r²SCAN+rVV10 predicts that a free-standing (001) film of 6 cation layers cut from tetragonal (P42/nmc) HfO2 (indexed on a 3.6 × 3.6 × 5.2 Å cell, with 2 H2O taken up on each face per 25 Å² cell) (remark: not checked against measurements; the film left that phase as it relaxed, and what it became depends on the search) has an effective coordination number in cation layer 1 from the surface, averaged over both faces of 6.6, an effective coordination number in cation layer 2 from the surface, averaged over both faces of 6.6 and an effective coordination number in cation layer 3 from the surface, averaged over both faces of 6.6.
r²SCAN+rVV10 predicts that an isolated slab with 5 metal-atom layers built from bulk non-polar Pbcn Hf$_{0.5}$Zr$_{0.5}$O$_2$ in the (111) orientation (planes indexed in a 4.9 × 5.7 × 5.2 Å lattice, alternating hafnium and zirconium planes, 2 F replacing oxygen at each of 2 site(s) per 48 Å² per face) (remark: not checked against measurements) has an effective coordination number in cation layer 1, counted from the surface with the higher vacuum level of 5.4, an effective coordination number in cation layer 2, counted from the surface with the higher vacuum level of 5.8, an effective coordination number in cation layer 3, counted from the surface with the higher vacuum level of 5.8, an effective coordination number in cation layer 4, counted from the surface with the higher vacuum level of 5.8 and an effective coordination number in cation layer 5, counted from the surface with the higher vacuum level of 5.3.